Simulation summary

With PET-OMAD-S (machine-learned potential), we obtain for rhombohedral Ca2Mg3Zn (R-3m) (remark: without LO-TO splitting) a top optical phonon of 292 cm-1. Calculations on Cs2CaCdBi2 (P-4m2) with N12 (remark: without LO-TO splitting) yield a top optical phonon of 173 cm-1. Calculations on GaAl3As3Sb (Pmm2) with PBEsol (remark: without LO-TO splitting) yield a top optical phonon of 370 cm-1. With HISS, we obtain for tetragonal Ti3Mo2Pt (P4/mmm) (remark: without LO-TO splitting) a top optical phonon of 315 cm-1.